DFT results

formation of HCO* and OH* from HCOOH* on molybdenum (110) precovered with CH2CHCH2 at an areal density of 2.7 × 10¹⁴ cm⁻², slab cell with a surface area of 1.12 nm²; r2SCAN+rVV10//rev-vdW-DF2 (remark: the same calculation in rev-vdW-DF2 missed its lab check on clean surfaces' barriers); reverse Ea relative to isolated adsorbed products: 1.93 eV; transition-state energy relative to the gas-phase reactant: -1.43 eV; ETS(covered) − ETS(clean), both relative to the gas phase: 0.22 eV